Q: What does r2SCAN+rVV10 give for the band of the O-H stretch of OH bonded to Hf (the highest in wavenumber of 3 such; one mode per cell) at the reacting site before the step Hf-O-H* + Zr(NMe2)4 → Hf-O-Zr(NMe2)3* + HNMe2 (earlier: HfCl4 binds at O-H and loses Cl as HCl, then H2O replaces the grafted group's Cl with OH, releasing HCl (three times)) on α-cristobalite SiO2(101) with 4.9 single silanols per nm² (1.6 nm² cell) (remark: such values missed their lab check in r2SCAN+rVV10)?
A: The wave number (harmonic) is 3928 cm⁻¹, the Morse-estimated fundamental ν01 is 3743 cm⁻¹ and the harmonic wavenumber after deuteration (H → D) is 2864 cm⁻¹.